triclinic ordered Si1.5Ge0.5N2O in P1 was studied in B3LYP (remark: doubtful: it includes the strain energy of another functional's geometry), where its mixing energy relative to Si2N2O and Ge2N2O in the Cmc21 structure equals 2.739 meV per atom.
Within PBE+D3(BJ), triclinic ordered Si0.5Ge1.5N2O in P1 (remark: doubtful: it includes the strain energy of another functional's geometry) is found to have a mixing energy relative to Si2N2O and Ge2N2O in the Cmc21 structure of 2.136 meV per atom.
monoclinic SiGeN2O in P2_1 was studied in DFT-PBE, where its mixing energy relative to Si2N2O and Ge2N2O in the Cmc21 structure equals 3.406 meV per atom.